Calculated properties

r2SCAN meta-GGA predicts that the (1 1 0) surface of Ti2TaZn in P4/mmm, No. 123 (film thickness 9.1 Å) (remark: doubtful: the cells may differ in a second way, such as a distortion that only some of them made, so their differences needn't come from the stated change) has a surface energy σ of 2.1 J/m2. r2SCAN meta-GGA predicts that strontium on the scandium site (Sr_Sc) (site 1 of 3) in Sc3GaAl4N8 in Cm, No. 8 (on 1 of 6 sublattice sites) has a substitution energy of 5.2 eV. DFT-LDA predicts that YScRhPt in P4mm, No. 99 has a theoretical bandgap energy of 0.0 eV. HSE06 hybrid DFT predicts that P substituting for O (site 2 of 4) in Ba4Ti3O10 in Fmm2 (1 in 20) has a total magnetization of the cell of 1 μ_B and a largest single-site spin moment (m_max) of 0.789 μ_B. DFT (PBEsol) gives niobium on the silicon site (Nb_Si) in Ta2Si in I4/mcm, No. 140 (on 1 of 8 sublattice sites) a mean density of states in a window of roughly ±0.4 eV centred on E_F of 0.738 states/eV per atom. DFT (PBEsol) gives the (0 1 0) surface of Fe4Co4PtNi in Amm2, No. 38 (film thickness 5.4 Å) a net spin moment of 1.9 μB/atom. r2SCAN meta-GGA predicts that a neutral Al-on-Cu antisite in LaCu2Al3 in P6/mmm (72-atom cell) has an average outward movement of the atoms coordinating the defect site of 0.078 Å and a largest host-atom relaxation distance of 0.084 Å. PBEsol+DMFT gives the (1 1 1) surface of Ta2Co6B in Fm-3m, No. 225 (film thickness 4.2 Å) a largest local d moment surviving at long times in the paramagnet of 0.389 μ_B, an instantaneous d-shell moment (maximum over sites) of 1.465 μ_B and a quasiparticle mass enhancement of 1.792. DFT-LDA gives MgYCo3Cu in R3m, No. 160 a mean density of states in a window of roughly ±0.4 eV centred on E_F of 0.997 states/eV per atom, a DOS spin polarization near E_F of -49.05 % and a largest single-site spin moment (m_max) of 1.105 μ_B. MS-PBEl predicts that antimony on the lead site (Sb_Pb) in Cs2PbCrCl6 in I4/m, No. 87 (on 1 of 4 sublattice sites) has a mean density of states in a window of roughly ±0.4 eV centred on E_F of 0.159 states/eV per atom, a DOS spin polarization near E_F of 99.57 %, a total magnetization of the cell of 17 μ_B and a largest single-site spin moment (m_max) of 3.775 μ_B. r2SCAN+D4+SOC predicts that the (110) surface of Mg4Ag5Bi in P4/mmm (7.1 Å film) has a mean density of states in a window of roughly ±0.2 eV centred on E_F of 0.374 states/eV per atom. HSE06 hybrid DFT predicts that the (110) surface of Sc3AuAl2 in P4/mmm (7.2 Å film) has a mean density of states in a window of roughly ±0.2 eV centred on E_F of 0.591 states/eV per atom. DFT (PBEsol) predicts that In3SnBi in C2/m, No. 12 (remark: doubtful) has a mean density of states in a window of roughly ±0.4 eV centred on E_F of 0.455 states/eV per atom. DFT (PBEsol) gives a slab cut parallel to the (101) plane of Ca4PtAu (~12 Å slab cut parallel to {111} of the cubic parent structure, with Y occupying the outermost Ca sites) an avg. NN distance r_NN of 2.932 Å, a thickness between the outermost atoms of 9.912 Å and a nearest-neighbor distance between a substituted site and the rest of the film of 2.795 Å. DFT (PBEsol) predicts that O substituting for F (site 2 of 3) in CaCrF5 in C2/c (1 in 20) has a total magnetization of the cell of 11 μ_B and a largest single-site spin moment (m_max) of 2.465 μ_B. r2SCAN meta-GGA predicts that the (1 1 0) surface of Cu2HfS3 in C2/m, No. 12 (film thickness 3.6 Å) has an avg. NN distance r_NN of 2.218 Å, a geometric slab thickness excluding atomic radii of 4.086 Å and a minimum atomic pair distance r_min of 2.164 Å. DD-RSH-CAM predicts that a neutral oxygen-site vacancy (V_O) (site 3 of 6) in MgGaAlO4 in Cm, No. 8 (calculated in a cell of 28 atoms) has a theoretical maximum gap around the Fermi energy of 4.875 eV and a theoretical HOMO-LUMO gap of 4.875 eV. DFT-LDA predicts that a neutral rhodium-site vacancy (V_Rh) (13-fold site) in Rh3Al in P4/mbm, No. 127 (calculated in a cell of 32 atoms) has a mean density of states in a window of roughly ±0.4 eV centred on E_F of 0.926 states/eV per atom. PET-MAD-S 1.6 (machine-learned potential) predicts that a sheet of In2SiS3 in P-1 (1 layer) (remark: doubtful: it includes the strain energy of another functional's geometry) has a ΔH_f of -0.6 eV atom⁻¹. DFT (PBEsol) gives the (1 0 1) surface of TiRu5Si4 in P4/mmm, No. 123 (film thickness 8.6 Å) a surface energy σ of 2.9 J/m2. r2SCAN meta-GGA predicts that MnNiZn6 in P4/mmm, No. 123 has a mean density of states in a window of roughly ±0.4 eV centred on E_F of 0.327 states/eV per atom, a DOS spin polarization near E_F of -8.20 % and a largest single-site spin moment (m_max) of 3.612 μ_B. r2SCAN+rVV10 predicts that the (1 0 0) surface of Sc2Ge in P4/nmm, No. 129 (film thickness 10.1 Å) has a surface energy σ of 1.5 J/m2. HSE06 hybrid DFT gives the (1 0 0) surface of RbIO2F2 in Pca21, No. 29 (film thickness 8.4 Å) an EA of 1.5 eV. HSE06 hybrid DFT gives the (11-20) surface of SrCoSeO6 in P312, No. 149 (film thickness 7.3 Å) an EA of 5.3 eV.